First-principles data

Hf3PO (Cmcm); HISS; density of states within about 0.2 eV of the Fermi energy 0.360 states/eV per atom
Co4LiIn3 (P4/mmm); r2SCAN+rVV10; atomic volume 14 A^3/atom
CoCu (R-3m), under 10 GPa pressure; r2SCAN; atomic volume 11 A^3/atom
Au3Cu7 (C2/m), uniaxially strained by +1.2% along [100]; HISS; density of states within about 0.2 eV of the Fermi energy 0.208 states/eV per atom
Zr5Se4 (I4/m); r2SCAN+SOC; density of states within about 0.2 eV of the Fermi energy 0.626 states/eV per atom
NbPdSi (Pnma), +2.4% biaxial strain in the (010) plane; PBEsol+DMFT; largest persistent d-electron local moment in the paramagnet 0.125 μB; maximum instantaneous local moment of a d shell 1.740 μB; quasiparticle mass enhancement 1.100
KIn2GaI4 (P2/m); PBEsol; polycrystalline shear modulus in the Voigt-Reuss-Hill approximation 7.25 GPa; VRH-averaged elastic modulus E 19.07 GPa; ν_H 0.316; polycrystalline P-wave velocity 2.440 km/s; transverse sound velocity v_t of the polycrystalline aggregate 1.266 km/s
MnFeSe2 (P-4m2); r2SCAN+D3(BJ); atomic volume 18 A^3/atom